[MGGAC] CuFSSr (space group P4/nmm) (remark: doubtful): directionally averaged hole effective mass (harmonic mean) = 1.247 m0
[r2SCAN+D3(BJ)] BrHILa (space group P3m1): directionally averaged hole effective mass (harmonic mean) = 1.977 m0
[MS-PBEl] ordered Ba₀.₅Sr₀.₅AgP (space group P-3m1) (remark: doubtful: the gap is so narrow that the bands may be inverted): directionally averaged hole effective mass (harmonic mean) = 0.093 m0
[HSE06 hybrid DFT] O₂Si (space group Cc) (remark: doubtful): directionally averaged hole effective mass (harmonic mean) = 2.358 m0
[DFT-LDA] In3Ga4P6As (space group R3m): directionally averaged hole effective mass (harmonic mean) = 0.147 m0
[HSE12s] C₇H₃F₂As (space group P2₁/m), at 4 GPa (remark: doubtful): directionally averaged hole effective mass (harmonic mean) = 1.833 m0
[DFT (PBEsol)] ordered Cd₀.₅Zn₀.₅Te₀.₂₅S₀.₇₅ (space group Cm): directionally averaged hole effective mass (harmonic mean) = 0.244 m0
[r2SCAN+rVV10] intermetallic OsIn₃ (space group P4₂/mnm): directionally averaged hole effective mass (harmonic mean) = 0.612 m0